(110)-oriented double perovskite InBa2SbO6 surface, terminated by 2 O, with Ba2InSbO2 beneath by r²SCAN -> specific surface energy 1.5 J/m²
(110)-oriented UMgBa2O6 surface in Fm-3m, no. 225, terminated by half a layer of O, with Ba2MgUO2 beneath by r²SCAN -> specific surface energy 1.0 J/m²
Hg4TeS3 in Pmn21, (110) surface, ending in HgS over Hg by r2SCAN+rVV10 -> specific surface energy 0.3 J/m²
(010)-oriented CuSi2P3 surface in Imm2, no. 44, SiP-terminated, with CuP beneath by r²SCAN -> specific surface energy 1.1 J/m²
(001)-oriented ordered HgSe0.5S0.5 surface in I-42d, no. 122, terminated by half a layer of Hg, with SeS beneath by r2SCAN+rVV10 -> specific surface energy 0.3 J/m²
(001)-oriented CuCo2Y2 surface in Immm, no. 71, Y-terminated, with Co2Cu beneath by r²SCAN -> specific surface energy 1.1 J/m²
(10-10)-oriented BaZn3B2O6F2 surface in P-3, no. 147, terminated by half a layer of BaZn, with O beneath by r²SCAN -> specific surface energy 1.0 J/m²
SrZnNi(PO4)2 in P-1, (010) surface, ending in Zn over O, O, O, P and O by r2SCAN+U -> specific surface energy 0.8 J/m²